Calculated properties

We ran r²SCAN+rVV10 on the reaction Si-H* + Hf(MeCp)2Me(OMe) → Si-Hf(MeCp)2Me* + MeOH (Hf(MeCp)2Me(OMe) = methoxo(methyl)bis(methylcyclopentadienyl)hafnium) on Si(110), with one H on each top Si atom (1.25 nm² cell) and found that its product-state length of the newly formed Hf–Si bond is 3.17 Å.